ilmenite MgSnO3(0001) slab, d_slab = 14.1 Å; revPBE+D3(BJ); calculated band gap: 3.01 eV; vs experiment: MgSnO3 (phase not stated): optical gap 3.38 eV (film, direct allowed, spray-deposited from 1:1 Mg:Sn solution, annealed at 500 C, Tauc plot)